Computed values

Si11C (Pm), +1% biaxial strain in the (001) plane, other dimensions held by DFT-LDA -> calculated band gap 0.00 eV
Al₅Rh (#38) by GGA-PBEsol -> N(E) within ~0.2 eV of EF 0.399 states/eV per atom
NbBiPb₂O₆ (#123), constrained to the Ba₂BiNbO₆ lattice by GGA-PBE -> N(E) within ~0.2 eV of EF 0.165 states/eV per atom
In2TeS (P21/m) by PET-MAD-S 1.6 (machine-learned potential) -> V/N 29.7 Å³/atom